* ordered Mg₀.₄Hg₀.₆Te₀.₅S₀.₃Se₀.₂ [C2, No. 5]: GGA-PBEsol formation energy -0.50 eV per atom